Simulation summary

When ErZnIn (P63/mmc) is calculated with r2SCAN, the reflectance dip wavelength is 520 nm and the reflectivity at the dip wavelength is 41 %.
When Sr2Pd (Pnma) is calculated with r2SCAN, the reflectance dip wavelength is 450 nm and the reflectivity at the dip wavelength is 37 %.
We ran r2SCAN+rVV10 on BaPd2BiSb (P21/m) and found that its reflectance dip wavelength is 480 nm and its reflectivity at the dip wavelength is 25 %.
When CrRh5Cu2 (I4/mmm) is calculated with r2SCAN, the reflectance dip wavelength is 400 nm and the reflectivity at the dip wavelength is 67 %.